First-principles data

compound; space group; case; functional; remark; result
(-111) crystal plane of beta-phase ZrF4, as a surface; -; top Zr atom (originally bonded to 6 F) carrying 4 NMe2 (the surface has 4 F fewer), lateral cell area of 1.80 nm²; r²SCAN+rVV10; a state may be metastable; "Bader charge of the Zr atom 2.47 e; total Bader charge on the ligands -2.00 e; distance the Zr atom is displaced outwards 1.32 Å; minimum Zr-surface bond length 2.31 Å; number of bonds anchoring the zirconium atom to the surface that remain 2"
Zr on Mo's site beside an adatom of H in free-standing monolayer 2H-MoTe2; -; -; hybrid DFT (HSE06); "the same atoms are lower as another defect; such sites, shapes and spins missed their lab check"; "Bader charge of Zr for the defect in charge state 0 1.58 e; distance from H to the nearest Te atom, charge state q = 0 1.85 Å; Bader charge of H for the defect in charge state 0 -0.26 e; spin magnetic moment per supercell, charge state -1 0.0 Bohr magnetons; distance from Zr to the nearest H atom, charge state q = -1 1.98 Å; Bader charge of Zr for the defect in charge state -1 1.57 e"
MgZn3Se4; P-43m; substitutional Zr impurity at the Zn site (Zr(Zn)), alloy with an ordered atomic arrangement; DFT (r2SCAN); -; "Bader charge of the Zr atom in charge state +2 2.02 e; Bader charge of the Zr atom in charge state +1 1.75 e; Bader charge of the Zr atom in charge state 0 1.40 e"